Computed values

| Crystal | Space group | Case | Theory | Remark | Result |
|---|---|---|---|---|---|
| Al2 Cu1 Pd6 | Fmmm | - | DFT (PBEsol) | - | min. optical phonon freq. at Γ (imag. as negative) 98.19 cm⁻¹ |
| Ca5 Mg1 S6 | C2/m | - | DFT (r2SCAN) | - | lattice constant a 6.885 angstrom; unit cell dimension b 11.93 angstrom; cell parameter along the c axis 6.882 angstrom; β (conventional cell) 109.5 degrees |
| Ba1 In1 Sr2 | P4mm | - | v2-sregTM | - | electronic DOS in a window of about ±0.4 eV centered on the Fermi energy 1.034 states/eV per atom |
| fcc metallic rhodium | - | scandium at a substitutional site, 1 of 27 replaced | rev-vdW-DF2 | doubtful: it includes the strain energy of another functional's geometry | substitutional energy -2.1 eV |
| Ba3 O9 Ta2 Ti1 | P-3m1 | neutral tantalum vacancy defect, 45-atom supercell, referenced to the pure elements | r2SCAN+SOC | - | formation enthalpy 1.2 eV |
| Ge6 Mg1 Rh4 | I-42m | (001) slab, film 9.0 angstroms in thickness | r2SCAN+SOC | - | work function φ 5.0 eV |
| Nb2PdSi2 | P4/mbm | - | PET-MAD-S 1.6 (machine-learned potential) | - | bulk modulus K 199 GPa |
| YGaF6 | Fm-3m | - | SevenNet-l3i5 (machine-learned potential) | - | formation enthalpy -3.4 eV/atom |